Computed values

GW (G0W0 from r2SCAN) run on orthorhombic CuLi₄NBrCl (space group Imm2) finished: calculated smallest direct gap = 2.221 eV
WC run on trigonal ZnBa₂F₆ (space group P3̄m1), +0.75% [0001] uniaxial strain finished: calculated smallest direct gap = 5.762 eV
DD-RSH-CAM run on monoclinic MoCa₃O₆ (space group C2/m) finished: calculated smallest direct gap = 4.846 eV
optPBE-vdW run on triclinic TiTeSe₂S₂ (space group P1̄), +2.4% (100) biaxial strain finished: calculated smallest direct gap = 0.290 eV
B1WC run on tetragonal CdLiKS₂ (space group I4̄m2) finished: calculated smallest direct gap = 2.888 eV
DD-RSH-CAM run on tetragonal ordered Mg₀.₇₅Zn₀.₂₅O (space group I4̄2m) finished: calculated smallest direct gap = 6.298 eV
evGW@r2SCAN run on orthorhombic Be₂PN₃ (space group Cmc2₁) finished: calculated smallest direct gap = 7.204 eV
HSE06+D3(BJ) run on TiPt2S3Se3 (space group P3m1), -4.5% biaxial strain in the (0001) plane (remark: doubtful) finished: calculated smallest direct gap = 0.771 eV
DFT-HSE06 run on wurtzite ZnS finished: calculated smallest direct gap = 3.307 eV [observed: band gap 3.91 eV (2H, 2 K, gap at Gamma)]
DFT-HSE06 run on rhombohedral KIBr₂ (space group R3̄m) finished: calculated smallest direct gap = 3.028 eV
DD-RSH-CAM run on orthorhombic Mg₃SSe₂ (space group Immm), pressure: 5 GPa finished: calculated smallest direct gap = 3.334 eV
DFT-r2SCAN run on tetragonal ordered AlP₀.₅As₀.₅ (space group P4̄m2) finished: calculated smallest direct gap = 1.808 eV
B3LYP run on trigonal ZnHgMg₄Te₆ (space group P3m1) finished: calculated smallest direct gap = 1.673 eV, shear modulus (Hill average) = 15.34 GPa, Young's modulus (Hill average) = 40.16 GPa, elastic constant C11 = 56.64 GPa, elastic constant C12 = 26.77 GPa, elastic constant C13 = 20.85 GPa
DFT-HSE06 run on wurtzite ZnO (space group P63mc), -2.25% biaxial strain in the (10-10) plane finished: calculated smallest direct gap = 2.516 eV [observed: unstrained ZnO (P63mc): band gap 3.3 eV (298 K)]
r2SCAN+D3(BJ) run on monoclinic ordered Si₀.₅Ge₀.₅O₂ (space group Cc), -0.8% (001) biaxial strain finished: calculated smallest direct gap = 5.433 eV
SCAN run on Cs3Ag2Br (space group P4/mmm), on the lattice of Cs3Ag2I finished: calculated smallest direct gap = 1.561 eV
HSE12s run on β-PbO₂ (space group P4₂/mnm), -2.4% (100) biaxial strain finished: calculated smallest direct gap = 1.323 eV, energy relative to the unstrained cell = 10.10 meV/atom, mean in-plane stress, positive in tension = -5.073 GPa
DFT-HSE06 run on Li3SbS4 (space group P-43m) finished: calculated smallest direct gap = 2.521 eV
DFT-HSE06 run on trigonal Al₃In₃PSb₅ (space group P3m1), at the lattice parameters of In₃Al₃PAs₅ finished: calculated smallest direct gap = 0.428 eV
GW (G0W0 from HSE06) run on monoclinic Bi₂MgF₈ (space group C2/m) finished: calculated smallest direct gap = 8.318 eV
DD-PBE0 run on triclinic Hg₂SbI₂ (space group P1̄) finished: calculated smallest direct gap = 2.208 eV
r2SCAN0 run on tetragonal PbMgC₄N₄S₄ (space group I4̄) finished: calculated smallest direct gap = 3.991 eV
DFT-HSE06 run on Sr4AlGa3O10 (space group Fmm2), on the lattice of Ca4AlGa3O10 finished: calculated smallest direct gap = 4.437 eV
r2SCAN0 run on monoclinic AlSiTe₃ (space group C2/m), +1.5% (001) biaxial strain finished: calculated smallest direct gap = 2.635 eV